| compound | space group | method | result |
|---|---|---|---|
| bct Fe3B | - | r2SCAN+DMFT at 600 K with a fixed double counting | T_vis of a 10 nm metal film from DMFT 19 %; energy gap of the paramagnetic phase in the DMFT optical-response calculation 0.0 eV; conductivity spectral weight from 0 to 0.5 eV in DMFT, normalised to its band-theory value 89 %; DMFT absorption coefficient at 5000 nm 34.9 per μm; R(5000 nm) from DMFT 87 %; solar absorptance αs of a planar surface (DMFT) 34 % |
| Ti4N5 | I4/m | r2SCAN+DMFT at 600 K with no U on the anions | T_vis of a 10 nm metal film from DMFT 43 %; solar absorptance αs of a planar surface (DMFT) 63.1 %; R(5000 nm) from DMFT 92 %; energy gap of the paramagnetic phase in the DMFT optical-response calculation 0.0 eV |